r2SCAN ΔSCF on r2SCAN+rVV10 geometries gives a Sn atom (bonded to 2 Cl, and to Si of the surface) of intact adsorbed SnCl4 on clean CoSi2(111) with the surface stacking sequence Si/Co/Si (coverage 0.91 × 10¹⁴ cm⁻²) (remark: its lab check passed, but had no case like this; partly dissociated, with a bond stretched by over 18%; its calibration, in a metal, may not carry over; at best metastable, as a reacted form is lower) a Sn 3d5/2 core-level binding energy relative to EF (calibrated against one experimental peak) of 486.28 eV.